{"compound": "monoclinic Pt3Si", "space_group": "C2/m", "system": "(010) surface, 11.7 Å film", "method": "PET-OMat-S (machine-learned potential)", "surface energy γ [J m⁻²]": 1.51}
{"compound": "tetragonal Cd2HgSSe2", "space_group": "I-4m2", "system": "(100) surface, 8.5 Å film", "method": "PBEsol+D3", "IP [eV]": 5.68}
{"compound": "tetragonal TiNi2Al5", "space_group": "I4/mmm", "system": "(100) surface, 9.8 Å film", "method": "HSE12s", "DOS within ~0.2 eV of EF [states/eV per atom]": 0.317}
{"compound": "rhombohedral Y8As4PSe3", "space_group": "R-3m", "system": "point defect As_Se[0], 32-atom cell", "method": "DFT (r2SCAN)", "average outward movement of the atoms coordinating the defect site [Å]": -0.051, "largest atomic shift in the host crystal [Å]": 0.056}
{"compound": "BaCaO2", "space_group": "P4/mmm", "method": "TM", "enthalpy of mixing ΔH_mix from the Fm-3m end members BaO and CaO [meV atom⁻¹]": 187.5}
{"compound": "monoclinic Pt4AuSn", "space_group": "P21/m", "system": "(001) surface, 6.9 Å film", "method": "hybrid DFT (HSE06)", "calculated energy gap [eV]": 0.00}
{"compound": "monoclinic Al8PNAs2Bi2Sb2", "space_group": "Pm", "method": "DFT (r2SCAN)", "atomic volume [A^3/atom]": 25.1}
{"compound": "monoclinic Sn2PtS6", "space_group": "C2/m", "system": "free-standing 2D crystal, 2 layers", "method": "rev-vdW-DF2", "EA [eV]": 5.00}
{"compound": "BaInTaO5", "system": "(110) film, about 11 Å thick (on the ordered crystal's own axes), with Pb for the outermost Ba", "method": "DFT (r2SCAN)", "calculated direct band gap [eV]": 3.302}
{"compound": "rhombohedral TeO3", "space_group": "R-3c", "system": "substitutional vanadium impurity at the tellurium site, 1 in 8", "method": "DFT (r2SCAN)", "total spin magnetic moment of the cell [μB]": 1, "largest local magnetic moment (spin contribution) [μB]": 0.122}
{"compound": "HfNb2Se6", "space_group": "C2/m", "system": "sheet, 2 layers", "method": "HISS", "calculated energy gap [eV]": 0.00}
{"compound": "trigonal Sr2Ni4GeSi", "space_group": "P-3m1", "system": "point defect V_Ni[0] (next to 3 Ge and 3 Ni), 32-atom cell, from the pure elements", "method": "hybrid DFT (HSE06)", "remark": "doubtful: it includes the strain energy of another functional's geometry", "energy of formation [eV]": 0.62}